compound	case	functional	remark	min. N-Ga bond distance [angstrom]	distance from N to its farthest bonded Ga neighbor [angstrom]	N–O(ads) bond length [angstrom]
GaN(10-10) (clean surface)	surface N atom (bonded to 3 Ga, and to O of the adsorbate; 0.1 Å below the adsorbate-free surface's top heavy atom) beside intact adsorbed O3, adsorbed at a surface density of 1.01 × 10¹⁴ per cm²	r²SCAN+rVV10	at best metastable, as a reacted form is lower	1.93	1.98	1.44